Computed values

When Sr2PdAu3Ge4 [C222, No. 21] is calculated with vdW-DF-cx (remark: doubtful: it includes the strain energy of another functional's geometry), the enthalpy of mixing ΔH_mix from the I4/mmm end members SrPd2Ge2 and SrAu2Ge2 is -2.457 meV per atom.